First-principles data

formula & symmetry & theory & bulk modulus [GPa] \\
\hline
Al1 Mo1 Ru2 & Fm-3m & r²SCAN & 260 \\